Computed values

hydroxylated m-HfO2(-111) surface (OH coverage: 2.3 nm⁻² terminal, 2.3 nm⁻² bridging), band of the torsion of OH bonded to Hf (mixed with the bend of OH bonded to Hf; 2 modes per cell) at the reacting site after the step Mo(CO)6 → Mo(CO)5* + CO, 1.3 nm² supercell
functional: r²SCAN+rVV10
remark: not checked against measurements; the product may have lower forms; less sure, as it couples to atoms that were held
IR band intensity per simulation cell (electric field along the surface normal): 44 km/mol

H-covered Si(001)-2×1 with rebonded SB steps, reaction H* + H* → H2(g) (recombinative desorption) at the two atoms of the upper terrace's last dimer (Si-H and Si-H), 4.73 nm² cell
functional: rev-vdW-DF2//r²SCAN+rVV10
remark: not checked against measurements; a bare dimer is flat rather than buckled in some state
overall reaction energy, products separated: 1.89 eV
reaction energy to the adsorbed products, before desorption: 1.83 eV
desorption energy E_des (gaseous product): 0.06 eV

Ga dangling bond (backed by three N) with added H near the interface of SiO2 on the polar faces of Al0.25Ga0.75N, cation-polar (0001) Al0.25Ga0.75N/SiO2 interface #1, site 0.5 Å into Al0.25Ga0.75N
functional: r2SCAN
remark: one site in one model; a lower structure may be missing; not checked against measurements
energy required to remove the H atom to a free neutral atom at fixed defect charge 0: 3.35 eV
energy cost of removing the bound H as a free atom with EF at mid-gap of Al0.25Ga0.75N: 2.35 eV
H binding energy relative to the gas-phase atom (positive when bound, electron chemical potential at the Al0.25Ga0.75N CBM): 3.35 eV

TiN(111), with a full layer of NH in the places of the next N, reaction N-H* + Hf(NMe2)4 → N-Hf(NMe2)3* + HNMe2 (Hf(NMe2)4 = tetrakis(dimethylamido)hafnium), 0.93 nm² cell
functional: r²SCAN+rVV10
remark: this method missed its lab check on barriers; crowded by its periodic images
activation barrier relative to the adsorbed state: 0.70 eV
TS energy relative to separated reactants: -0.24 eV